HfO2 (space group Pca21), Ti on Hf's site, charge -1, spin 1/2, about C1 symmetry, nucleus: Hf with 7 O at 2.05 to 2.29 Å, 3.37 Å from the atom with the most spin / DD-PBE0 on HSE06 geometries (remark: hardly checked against measurements for such a metal; the electron may be partly the host's own; the isotropic part lacks core polarization) / isotropic ¹⁷⁷Hf hyperfine coupling a 7.41 MHz / axial ¹⁷⁷Hf hyperfine coupling b (A∥ = a + 2b) -0.21 MHz
α-cristobalite SiO2(101) with 4.9 single silanols per nm², reaction O-Si(OEt)3* + N2H4 → O-Si(OEt)2(NHNH2)* + EtOH (co-reactant's ligand exchange; following O-H* + Si(OEt)4 → O-Si(OEt)3* + EtOH; the grafted Si is bonded to one O of the surface), 1.63 nm² cell / rev-vdW-DF2//r²SCAN+rVV10 (remark: r2SCAN+rVV10 missed its lab check on barriers; a higher saddle may lie on the way) / activation barrier (from the adsorbed state) 1.25 eV / transition-state energy (relative to the separated reactants) 0.38 eV / reverse barrier (from the adsorbed products) 0.47 eV / overall barrier (largest rise from any state to a later one, desorption included) 1.38 eV